Simulation summary

Q: What does r2SCAN give for CsHgBiF6 in P312 (remark: doubtful: two programs disagree under PBEsol)?
A: The lattice constant c is 6.140 Å.

Task: estimate the r2SCAN result for CuP3Si2 in Imm2, No. 44.
Answer: lowest optical phonon at the zone centre (negative if imaginary) 97.47 cm⁻¹, mean lattice thermal conductivity at 300 K 29.74 W/(m K) and mean lattice thermal conductivity at 300 K with a single isotope of each element 30.23 W/(m K)

Task: estimate the PBEsol result for CMgN2 in R-3m, No. 166.
Answer: volume 11 Å³/atom

Q: What does r2SCAN+rVV10 give for ordered MgPbS1.5Se0.5 in R3m, No. 160?
A: The volume is 29 Å³/atom.